Simulation summary

At the r2SCAN+rVV10 shifted to the HSE06 gap level, AgIn3P2Te2 (P-4m2) shows a refractive index in the long-wavelength limit of 3.08, a high-frequency dielectric constant ε∞ of 9.51, a refractive index at 589 nm of 3.20, a long-wavelength birefringence of 0.047, an optical anisotropy Δn (589 nm) of 0.459 and a threshold energy for direct absorption of 1 per micrometer of 0.78 eV.
At the r2SCAN shifted to the HSE06 gap level, HfNaCsF6 (P-31c, no. 163) shows a refractive index in the long-wavelength limit of 1.39, a high-frequency dielectric constant ε∞ of 1.94, a refractive index at 589 nm of 1.40, a long-wavelength birefringence of 0.002, an optical anisotropy Δn (589 nm) of 0.002 and an Abbe number of 86.
At the r2SCAN shifted to the HSE06 gap level, MgAgAsO4 (I-4, no. 82) shows a refractive index in the long-wavelength limit of 1.67, a high-frequency dielectric constant ε∞ of 2.80, a refractive index at 589 nm of 1.70, a long-wavelength birefringence of 0.008, an optical anisotropy Δn (589 nm) of 0.008 and an Abbe number of 41.
According to r2SCAN+U+rVV10 shifted to the HSE06 gap, NiBiRbBr6 (P312, no. 149) has a refractive index in the long-wavelength limit of 1.96, a high-frequency dielectric constant ε∞ of 3.85, a refractive index at 589 nm of 2.04, a long-wavelength birefringence of 0.075, an optical anisotropy Δn (589 nm) of 0.090 and an Abbe number of 17.